{"compound": "Ga2AlB2As5", "space_group": "P1", "method": "rSCAN", "remark": "doubtful: it includes the strain energy of another functional's geometry", "energy relative to the Cm ordering with 42% unlike pairs [meV atom⁻¹]": -2.736}
{"compound": "Be2ZnCd2SSe4", "space_group": "Cc", "system": "ordering with P1 symmetry, 58% of pairs unlike", "method": "PBEsol+D3(BJ)", "remark": "doubtful: it includes the strain energy of another functional's geometry", "energy relative to the Cm ordering with 42% unlike pairs [meV atom⁻¹]": -0.795}